Simulation summary

P4RuSi4 (space group P1) was studied in r2SCAN+rVV10, where its K_0 equals 131 GPa.
Within r2SCAN meta-GGA, La2Mn2O3S2 (space group I4/mmm) is found to have a K_0 of 88 GPa.
Within r2SCAN meta-GGA, L10 MnPt is found to have a K_0 of 182 GPa.
BaGeNi (space group Pnma) was studied in r2SCAN meta-GGA, where its K_0 equals 46 GPa.
Within r2SCAN meta-GGA, SiI2Cl (space group C2/m) is found to have a K_0 of 4 GPa.
Within r2SCAN+rVV10, Cd2Se4Sn (space group I-4) is found to have a K_0 of 35 GPa.
N2OTiZn2 (space group Cmc2_1) was studied in r2SCAN meta-GGA, where its K_0 equals 131 GPa.
Within r2SCAN meta-GGA, NbTi2Zn (space group I4/mmm) is found to have a K_0 of 125 GPa.
ordered BeTe0.5Se0.5 (space group I-42d) was studied in r2SCAN meta-GGA, where its K_0 equals 68 GPa.
Ni6InPb (space group P4/mmm) was studied in r2SCAN meta-GGA, where its K_0 equals 166 GPa.
Within r2SCAN meta-GGA, S7Sc5 (space group P-1) is found to have a K_0 of 70 GPa.
Within r2SCAN meta-GGA, Cs2SiF6 (space group Fm-3m) is found to have a K_0 of 20 GPa.
CoInSn (space group Pnma) was studied in r2SCAN meta-GGA, where its K_0 equals 77 GPa.
Within r2SCAN+U, BaFe2O5Y (space group Pmma) is found to have a K_0 of 141 GPa.
LaNb7O12 (space group P2_1/c) was studied in r2SCAN meta-GGA, where its K_0 equals 181 GPa.
Within r2SCAN meta-GGA, F6HfMg (space group Fm-3m) is found to have a K_0 of 83 GPa.
Within r2SCAN+U, spinel Cu2GeO4 (space group I41/amd) is found to have a K_0 of 122 GPa.
BaInO6SbSr (space group F-43m) was studied in r2SCAN meta-GGA, where its K_0 equals 153 GPa.
Within r2SCAN+U, CoF6Sn (space group R-3) is found to have a K_0 of 25 GPa.
Ba2GaPS5 (space group Pnma) (nonmagnetic calculation) was studied in r2SCAN+rVV10, where its K_0 equals 32 GPa.
CGaTiV (space group P6_3mc) was studied in r2SCAN meta-GGA, where its K_0 equals 172 GPa.
Within r2SCAN+D4, β-P4S5 is found to have a K_0 of 13 GPa.
Within r2SCAN meta-GGA, YSc3O6 (space group Ia-3) is found to have a K_0 of 175 GPa.
MgHf2N3 (space group Pnma) was studied in r2SCAN meta-GGA, where its K_0 equals 243 GPa.
Within r2SCAN meta-GGA, N5Zr8 (space group P-4m2) is found to have a K_0 of 193 GPa.
Mo2Fe3Si (space group P63/mmc) was studied in r2SCAN meta-GGA, where its K_0 equals 219 GPa.
Within r2SCAN meta-GGA, inverse Heusler CoMn2Si is found to have a K_0 of 167 GPa.
Ga2O4V (space group Imma) was studied in r2SCAN+U+rVV10, where its K_0 equals 204 GPa.
Within r2SCAN meta-GGA, TiV5 (space group P-1) is found to have a K_0 of 143 GPa.
double perovskite CuO6Sr2Te was studied in r2SCAN+U+rVV10, where its K_0 equals 140 GPa.
cubic F6ZnZr was studied in r2SCAN meta-GGA, where its K_0 equals 90 GPa.
Within r2SCAN meta-GGA, H3LiMg (space group R3c) is found to have a K_0 of 41 GPa.